Calculated properties

Q: What does DFT-HSE06 give for the neutral silicon vacancy (next to 3 Hf and 3 Mo) in Hf$_3$MoC$_2$Si$_2$ (space group No. 156) (32-atom simulation cell)?
A: The density of states within about 0.4 eV of the Fermi level is 0.288 states/eV per atom.

Q: What does MGGAC give for Zr$_3$Ti$_3$GeSi$_2$ (space group No. 189)?
A: The density of states within about 0.2 eV of the Fermi level is 0.556 states/eV per atom.

Task: estimate the DFT-r2SCAN result for Br substituting for Te in LaYBiTe (space group R3m) (1 in 7).
Answer: substitution energy 0.75 eV

Task: estimate the HSEsol+SOC result for Y$_2$LuScO$_6$(11$\bar{2}$0) (space group No. 187) (slab thickness = 7.2 Å).
Answer: electron affinity 1.44 eV

Q: What does DFT-r2SCAN give for the (11-20) surface of InSnSb (space group R3m) (8.5 Å film)?
A: The mean distance to the nearest neighbour is 2.922 Å, the distance between the film's outermost nuclei is 7.500 Å and the shortest distance between two atoms is 2.857 Å.

Q: What does DFT-r2SCAN give for a neutral Cl vacancy (2-fold site) in a sheet of LiZnCl3 (40-atom cell)?
A: The net spin moment of the cell is 1 μB and the largest spin moment on one atom is 0.107 μB.

Q: What does optB88-vdW give for Pt substituting for Rh (next to 8 Al and 6 Rh) in Rh4CuAl3 (space group Pmmm) (1 in 16)?
A: The density of states within about 0.4 eV of the Fermi level is 0.376 states/eV per atom.

Q: What does DFT-PBEsol give for BaCu$_2$O$_2$ (space group No. 141)?
A: The energy of formation is -1.40 eV per atom.

Q: What does DFT-PBEsol give for Ti$_8$Zn(001) (space group No. 139) (slab thickness = 5.9 Å)?
A: The work function is 3.92 eV.

Task: estimate the DFT-PBEsol result for Hf5MoN6 (space group P-62m).
Answer: elastic constant C33 569.4 GPa, elastic constant C44 122.0 GPa, Poisson's ratio (Hill average) 0.263, longitudinal speed of sound in a polycrystal 6.129 km/s, transverse speed of sound in a polycrystal 3.474 km/s and elastic Debye temperature 515.1 K

Task: estimate the DFT-r2SCAN result for cadmium incorporated on the gallium sublattice (next to 3 As and 1 Te) in Ga$_5$As$_3$Te$_3$ (space group No. 25) (1 out of 15).
Answer: density of states within about 0.4 eV of the Fermi level 0.115 states/eV per atom

Task: estimate the DFT (LDA) result for a sheet of AsP (space group R-3m) (3 layers).
Answer: density of states within about 0.2 eV of the Fermi level 0.134 states/eV per atom

Q: What does r²SCAN+D3(BJ)-ATM give for CuHfNS (space group No. 166)?
A: The energy of formation is -1.33 eV per atom.

Q: What does HSEsol give for a sheet of SnFBr (space group P21/m) (2 layers)?
A: The calculated smallest direct gap is 4.300 eV.

Task: estimate the DFT-PBEsol result for a (110) film of Ta5W4Ru (about 9 Å thick, with Ni for the outermost Ru).
Answer: density of states within about 0.2 eV of the Fermi level 0.821 states/eV per atom

Q: What does DFT-r2SCAN give for Mg$_2$Pd$_2$In$_3$(110) (space group No. 12) (slab thickness = 7.8 Å) (remark: doubtful: the cells may differ in a second way, such as a distortion that only some of them made, so their differences needn't come from the stated change)?
A: The work function is 3.79 eV.

Task: estimate the DFT-r2SCAN result for Ti$_2$MnSe$_4$S$_2$ (space group No. 12) (remark: doubtful: it includes the strain energy of another functional's geometry).
Answer: energy of mixing from Ti2MnSe6 and Ti2MnS6 in the C2/m structure -2.383 meV/atom

Q: What does HISS give for Rb$_2$LiAlH$_6$(110) (space group No. 225) (slab thickness = 8.4 Å)?
A: The calculated smallest direct gap is 3.421 eV.

Q: What does DFT-PBEsol give for indium incorporated on the mercury sublattice in Cu$_2$HgGeS$_2$Se$_2$ (space group No. 42) (1 out of 4)?
A: The substitution energy is -0.13 eV.

Q: What does DFT-HSE06 give for Y$_4$AsP$_2$Sb (space group No. 65) (remark: doubtful: it includes the strain energy of another functional's geometry)?
A: The energy of formation is -1.67 eV per atom.

Task: estimate the r²SCAN+D3(BJ)-ATM result for neutral antisite silicon on the zirconium sublattice in ZrRu$_2$Si$_2$ (space group No. 139) (25-atom simulation cell).
Answer: density of states within about 0.4 eV of the Fermi level 0.423 states/eV per atom

Task: estimate the rVV10 result for a sheet of TaSn3S4Se4 (space group Pm) (2 layers).
Answer: calculated band gap 0.00 eV

Task: estimate the N12 result for the neutral oxygen self-interstitial in Li$_2$CrO$_2$F (space group No. 164) (24-atom simulation cell) (remark: not the ground state).
Answer: net spin moment of the cell 12 μB and largest spin moment on one atom 2.744 μB

Q: What does BLYP give for iron incorporated on the platinum sublattice in CsHPtF$_6$ (space group No. 5) (1 out of 4) (remark: doubtful: it includes the strain energy of another functional's geometry)?
A: The substitution energy is -3.39 eV.

Q: What does MS-B86bl give for V$_4$MoIr$_5$(110) (space group No. 123) (slab thickness = 7.7 Å)?
A: The density of states within about 0.2 eV of the Fermi level is 1.138 states/eV per atom.

Q: What does DFT-PBEsol give for SrSeO$_4$(100) (space group No. 63) (slab thickness = 11.2 Å)?
A: The electron affinity is 3.69 eV.

Q: What does MACE-MPA-0 (machine-learned potential) give for germanium incorporated on the indium sublattice in a sheet of InS (1 out of 18)?
A: The substitution energy is 0.87 eV.

Task: estimate the DFT-HSE06 result for neutral antisite zirconium on the ruthenium sublattice (14-fold site) in ZrV$_4$Ru$_5$ (space group No. 123) (40-atom simulation cell).
Answer: density of states within about 0.4 eV of the Fermi level 0.672 states/eV per atom

Task: estimate the WC result for VRhSb (space group No. 216).
Answer: calculated band gap 0.00 eV

Q: What does PET-OMAD-S (machine-learned potential) give for the (10-10) surface of CuS2 (space group R-3m) (8.4 Å film) (remark: doubtful: the cells may differ in a second way, such as a distortion that only some of them made, so their differences needn't come from the stated change)?
A: The surface energy is 0.43 J/m².

Q: What does DFT-r2SCAN give for silicon incorporated on the aluminum sublattice in RhCuAl$_2$ (space group No. 225) (1 out of 16)?
A: The density of states within about 0.4 eV of the Fermi level is 0.347 states/eV per atom.

Q: What does PET-OMAD-S (machine-learned potential) give for BaMg2Bi2 (space group I4/mmm)?
A: The elastic constant C44 is 9.30 GPa, the Poisson's ratio (Hill average) is 0.291, the longitudinal speed of sound in a polycrystal is 2.860 km/s, the transverse speed of sound in a polycrystal is 1.552 km/s and the elastic Debye temperature is 163.2 K.